DFT results

formula & system & method & remark & in-plane σ$_{bulk}$ parallel to the 5.23 Å cell edge at the same strain (σ > 0 in tension) [GPa] & in-plane stress σ orthogonal to the 5.23 Å cell vector (bulk reference at the same strain, + tensile, − compressive) [GPa] & absolute value of the bulk shear stress τ$_{xy}$ at the film's strain (x along the 5.23 Å lattice vector, z along the film normal) [GPa] \\
\hline
free-standing HfO$_2$ slab (parent phase: tetragonal P42/nmc, orientation: (100), cation layers: 8) & indexing cell 3.6 × 3.6 × 5.2 Å, biaxial strain: +1.5%, adsorbates: none & r2SCAN+rVV10 & not checked against measurements & 4.87 & 3.96 & 0.04 \\